DFT results

GaI₂(100) surface [C2], 20.6 Å film by hybrid DFT (HSE06) -> calculated smallest direct gap 3.409 eV
MgB₂F₈ [C2/m], sheet, 1 layer by HSE06+D3 -> calculated smallest direct gap 10.62 eV